{"formula": "In2IrO6", "sg": "No. 136", "xc": "r²SCAN", "net magnetic moment μ [μB per atom]": 0.0}
{"formula": "Ca6MgGa5", "sg": "No. 65", "xc": "r²SCAN", "K0 [GPa]": 39}
{"formula": "Mg5Cr7O16", "sg": "No. 20", "xc": "r²SCAN", "ΔHf [eV per atom]": -2.6}
{"formula": "NaGeTaO5", "sg": "No. 15", "xc": "SCAN", "crystallographic density Dx [g/cm3]": 5.83}
{"formula": "fergusonite lanthanum orthoniobate", "case": "(010) slab", "xc": "r2SCAN+rVV10", "surface energy γ [J m-2]": 0.9}
{"formula": "Cu5AlS4", "sg": "No. 82", "xc": "r²SCAN", "K0 [GPa]": 50}
{"formula": "NaCo3Se3", "sg": "P63/m", "xc": "r²SCAN", "modulus of elasticity in shear [GPa]": 17, "modulus of elasticity in tension [GPa]": 44}
{"formula": "zirconium tritelluride", "sg": "No. 12", "case": "(100) slab", "xc": "r2SCAN+D4", "WF [eV]": 5.0}